According to LDA, trigonal AlBCS (space group P3m1) has a computed Eg of 0.00 eV.
According to rev-vdW-DF2, rhombohedral GaPSe3 (space group R-3) has a density of states within about 0.2 eV of the Fermi energy of 0.432 states/eV per atom.
At the HSE level, orthorhombic CuY2KS4 (space group Cmcm) (-0.5% (001) biaxial strain) shows a computed Eg of 1.84 eV.
At the GGA-PBE level, tetragonal In2Tl2IClBr2 (space group P4mm) shows a lattice parameter a of 5.771 Å, a unit-cell parameter c of 8.492 Å, a mass density of 5.640 g/cm^3, a mean nearest-neighbor separation of 3.267 Å, a shortest Br–neighbor distance in the first coordination shell of 3.227 Å and a longest center-to-vertex distance in the Br coordination polyhedron of 4.348 Å.